First-principles data

| formula | method | dTS(C-Si), breaking bond [angstrom] | absolute value of the transition-state imaginary frequency, frozen slab [1/cm] | q_ads(TS), net Bader charge [e] | ZPVE correction to the forward barrier height [eV] |
|---|---|---|---|---|---|
| dissociation of adsorbed SiCl3CH3 into adsorbed CH3 and SiCl3 on the Si-terminated NiSi2(111) surface | rev-vdW-DF2 | 2.57 | 238 | -0.40 | -0.05 |